First-principles data

monoclinic CuAl (C2/m), antisite copper on the aluminum sublattice (CuAl), multiplicity 2, point symmetry C_2h, lattice angle β = 125°
functional: PBEsol + dilute-defect thermodynamics with r2SCAN vibrations
remark: not checked against measurements
log10 of the equilibrium concentration per lattice site at 400 °C (stoichiometric crystal): -3.7
log10 of the equilibrium concentration per lattice site at 400 °C (0.2 at.% excess Al): -4.9
log10 of the equilibrium concentration per lattice site at 400 °C (0.2 at.% excess Cu): -2.7

PtAl (P213), Pt on Al's site
functional: PBEsol + dilute-defect thermodynamics with r2SCAN vibrations
remark: not checked against measurements
log10 of the equilibrium concentration per lattice site at 400 °C (stoichiometric crystal): -11.3
log10 of the equilibrium concentration per lattice site at 400 °C (0.2 at.% excess Al): -23.7
log10 of the equilibrium concentration per lattice site at 400 °C (0.2 at.% excess Pt): -2.7

cubic Mo3Si (Pm-3n), molybdenum vacancy (VMo)
functional: r2SCAN + dilute-defect thermodynamics with r2SCAN vibrations
remark: this method missed its lab check on diffusion in compounds
log10 of the equilibrium concentration per lattice site at 400 °C (stoichiometric crystal): -14.4
log10 of the equilibrium concentration per lattice site at 400 °C (0.2 at.% excess Mo): -16.9
log10 of the equilibrium concentration per lattice site at 400 °C (0.2 at.% excess Si): -12.0

Mo5Si3 (I4/mcm), Mo on Si's site, site of multiplicity 4 and symmetry 422
functional: PBEsol + dilute-defect thermodynamics with r2SCAN vibrations
remark: not checked against measurements
log10 of the equilibrium concentration per lattice site at 400 °C (stoichiometric crystal): -16.2
log10 of the equilibrium concentration per lattice site at 400 °C (0.2 at.% excess Mo): -9.9
log10 of the equilibrium concentration per lattice site at 400 °C (0.2 at.% excess Si): -22.5

cubic Al2Lu (Fd-3m), lutetium self-interstitial (Lu_i), in an interstitial hole (non-split), lowest formation energy among the sites found
functional: r2SCAN + dilute-defect thermodynamics with r2SCAN vibrations
remark: not checked against measurements
log10 of the equilibrium concentration per lattice site at 400 °C (stoichiometric crystal): -43.7
log10 of the equilibrium concentration per lattice site at 400 °C (0.2 at.% excess Al): -49.7
log10 of the equilibrium concentration per lattice site at 400 °C (0.2 at.% excess Lu): -37.7

orthorhombic PdSi (Pnma), silicon vacancy (VSi)
functional: r2SCAN + dilute-defect thermodynamics with r2SCAN vibrations
remark: this method missed its lab check on diffusion in compounds
log10 of the equilibrium concentration per lattice site at 400 °C (stoichiometric crystal): -6.5
log10 of the equilibrium concentration per lattice site at 400 °C (0.2 at.% excess Pd): -2.4
log10 of the equilibrium concentration per lattice site at 400 °C (0.2 at.% excess Si): -9.8

hexagonal Al5W (P6322), aluminum vacancy (VAl), site symmetry 3.2, mult. 2, lowest found of this type
functional: r2SCAN + dilute-defect thermodynamics with r2SCAN vibrations
remark: this method missed its lab check on diffusion in compounds
log10 of the equilibrium concentration per lattice site at 400 °C (stoichiometric crystal): -12.4
log10 of the equilibrium concentration per lattice site at 400 °C (0.2 at.% excess Al): -13.7
log10 of the equilibrium concentration per lattice site at 400 °C (0.2 at.% excess W): -10.8

tetragonal Al3Zr (I4/mmm), aluminum self-interstitial (Al_i), two Al atoms sharing one Al site, pair axis roughly ∥ ⟨001⟩, ZrAl3 prototype (tI16)
functional: PBEsol + dilute-defect thermodynamics with r2SCAN vibrations
remark: not checked against measurements
log10 of the equilibrium concentration per lattice site at 400 °C (stoichiometric crystal): -16.6
log10 of the equilibrium concentration per lattice site at 400 °C (0.2 at.% excess Al): -14.0
log10 of the equilibrium concentration per lattice site at 400 °C (0.2 at.% excess Zr): -18.8